Computed values

formula  symmetry  method  remark  result
monoclinic KUCl4  C2/c, no. 15  r2SCAN+U  -  calculated least direct gap 0.34 eV; calculated band gap with spin-orbit coupling 0.51 eV
monoclinic CaPbBr4  C2/m, no. 12  HSE06  -  calculated least direct gap 4.10 eV; calculated band gap with spin-orbit coupling 3.39 eV; calculated least direct gap with spin-orbit coupling 3.47 eV
trigonal Cs2Ce(PO4)2  P-3m1, no. 164  HSE06  -  calculated least direct gap 3.20 eV; calculated band gap with spin-orbit coupling 3.11 eV
MnTiV4O12  C2  HSE06  -  calculated least direct gap 2.23 eV
trigonal K4MnMo4O15  P-3, no. 147  HSE06  -  calculated least direct gap 4.04 eV
trigonal AgZnGaF6  P-31c, no. 163  HSE06  -  calculated least direct gap 4.12 eV; calculated band gap with spin-orbit coupling 4.04 eV
monoclinic LiCuZrTe3  C2/m, no. 12  r2SCAN+rVV10  -  calculated least direct gap 0.34 eV; calculated band gap with spin-orbit coupling 0.16 eV
monoclinic TlMn(SeO4)2  C2/m, no. 12  HSE06  -  calculated least direct gap 2.73 eV; calculated band gap with spin-orbit coupling 2.65 eV
CsTaS3  Pnma  HSE06  -  calculated least direct gap 1.95 eV; calculated band gap with spin-orbit coupling 1.95 eV; calculated least direct gap with spin-orbit coupling 1.95 eV
rhombohedral PrOF  R-3m, no. 166  HSE06  4f levels left out  calculated least direct gap 5.92 eV
cubic RaAt2  Fm-3m, no. 225  HSE06  -  calculated least direct gap 3.74 eV; calculated band gap with spin-orbit coupling 2.77 eV; calculated least direct gap with spin-orbit coupling 2.77 eV
orthorhombic ZnTeO3  Pbca, no. 61  HSE06  -  calculated least direct gap 4.91 eV; calculated band gap with spin-orbit coupling 4.86 eV; calculated least direct gap with spin-orbit coupling 4.86 eV